Calculated properties

Task: estimate the r2SCAN result for tetragonal LaAgOTe (P4/nmm, tetragonal).
Answer: volume 22.4 Å³ per atom

Q: What does r2SCAN+U give for Ta2MoO6 (C2/m)?
A: The net magnetic moment is 0.00 μB per atom.

Task: estimate the r2SCAN result for orthorhombic FeNi₂Zn (Pmma, orthorhombic).
Answer: calculated band gap 0.00 eV

Task: estimate the r2SCAN result for triclinic NaWO₃ (P1̄, triclinic).
Answer: shear modulus 90 GPa and Young's modulus 222 GPa